Simulation summary

r2SCAN gives the Va_{As}^0 defect in Nb5B2As [Fmmm] (supercell size: 32 atoms, reference: pure elements) an E_f of 5.41 eV.

r2SCAN gives the Va_{Pt}^0 defect in TiCoPtAl [I-4m2] (supercell size: 32 atoms, reference: pure elements) an E_f of 2.92 eV.

PBEsol gives the Va_{Sn}^0 defect in Pd12CuSn6 [R-3] (supercell size: 38 atoms, reference: pure elements) an E_f of 2.80 eV.

LDA gives a neutral Na-on-Sn antisite (3-fold site) in KNaSn2Cl6 [R3] (30-atom cell, from the pure elements) (remark: doubtful: it includes the strain energy of another functional's geometry) an E_f of -1.07 eV.

rVV10 predicts that the Li_{i}^0 defect in ZrPtSe4 [C2/m] (supercell size: 36 atoms, reference: pure elements) has an E_f of -1.42 eV.

PET-MAD-S 1.6 (machine-learned potential) gives the S_{Sn}^0 defect (next to 2 S and 4 Te) in Sn3Ge3STe5 [P1] (supercell size: 24 atoms, reference: pure elements) an E_f of 1.10 eV.

LDA predicts that the Va_{Sn}^0 defect in PbSn2SSe2 [I4/mmm] (supercell size: 30 atoms, reference: pure elements) (remark: doubtful: it includes the strain energy of another functional's geometry) has an E_f of 1.38 eV.

optB88-vdW predicts that a neutral Ag-on-Hf antisite in HfPd2Ag [P4/mmm] (32-atom cell, from the pure elements) (remark: doubtful: it includes the strain energy of another functional's geometry) has an E_f of 1.44 eV.